First-principles data

Task: estimate the PBEsol+DMFT result for Zn3TiSc2 in P4/mmm.
Answer: largest long-lived d-shell local moment in the paramagnetic state 0.424 Bohr magnetons, largest instantaneous d-shell moment m_inst 1.790 Bohr magnetons and mass enhancement m*/m 1.173